{"formula": "a-SrTiO3", "case": "reaction Ti-O + H2 → Ti-H + H-O of one molecule with one Ti-O bond, at one 1.84 Å bond picked for a low product, with the attacked Ti bonded to 5 O, and the leaving O to 1 Ti and 4 Sr at angles of 89°, 95°, 105° and 159° to the bond, with the molecule beside it, before it reacts", "xc": "r2SCAN+rVV10", "remark": "a learned potential made the glass; other bonds change too", "distance from the attacked Ti to the leaving O [Å]": 1.87, "distance from the attacked Ti to the molecule's attacking H [Å]": 2.41, "distance from the molecule's attacking H to the transferred H [Å]": 0.77, "distance from the leaving O to the transferred H [Å]": 2.80}